Formula  Space group  Theory  Result
S2TbTl  R-3m, No. 166  DFT-HSE06  highest spin magnetic moment among all atomic sites 5.899 μB
MoRu4Al3  P4/mmm  DFT-HSE06  C33 454.8 GPa; C44 120.3 GPa; Voigt-Reuss-Hill Poisson ratio ν_VRH 0.274; speed of sound (longitudinal, polycrystalline) 6.964 km s⁻¹; speed of sound (shear waves, polycrystal) 3.883 km s⁻¹; θ_D from elastic constants 541.2 K